Calculated properties

We ran HSE06 on ZrW2Si6 (C222) and found that its theoretical band gap is 0.00 eV.

When trigonal ordered Pb$_{2}$CdSe$_{2.5}$Te$_{0.5}$ (P$\bar{3}$m1, No. 164) (ε$_{biax}$ = +1.5% in the (0001) plane) is calculated with PBEsol, the theoretical band gap is 0.25 eV.

We ran M06 on wurtzite cadmium(II) sulfide (P6$_{3}$mc, No. 186) and found that its theoretical band gap is 2.67 eV. Experiment gives it a band gap of 2.4 eV (bulk).

When monoclinic ordered InSb$_{0.75}$P$_{0.25}$ (Cm, No. 8) (in the In$_{4}$As$_{3}$P lattice) is calculated with HSE06, the theoretical band gap is 0.78 eV.

When orthorhombic Cs$_{2}$K$_{2}$H$_{3}$Br (Pmmm, No. 47) is calculated with LDA, the theoretical band gap is 2.34 eV.

We ran PBEsol on hexagonal KInO$_{2}$ (potassium indium oxide) (P6$_{3}$/mmc, No. 194) and found that its theoretical band gap is 2.26 eV.

When WZrTe4 (R3m) is calculated with HSE06, the theoretical band gap is 0.00 eV.

We ran DD-r2SCANH on LiSeO3F (C2/m) and found that its theoretical band gap is 8.96 eV.

We ran HISS on orthorhombic stannous oxide (Pmn2$_{1}$, No. 31) (applied [100]–[010] shear of +0.75%) and found that its theoretical band gap is 2.40 eV. Experiment gives unstrained SnO (P4/nmm) a band gap of 0.7 eV (indirect, approximate).

When tetragonal ordered Zr$_{4}$Al$_{0.5}$In$_{0.5}$ (P4/m, No. 83) is calculated with r2SCAN, the theoretical band gap is 0.00 eV.

When CoCrF6 (R-3) (on the lattice of CoWF6) is calculated with HSE06 (remark: doubtful), the theoretical band gap is 1.81 eV.

When wurtzite-derived Mg2SbN3 (Cmc21) is calculated with GW (G0W0@r2SCAN), the theoretical band gap is 2.98 eV.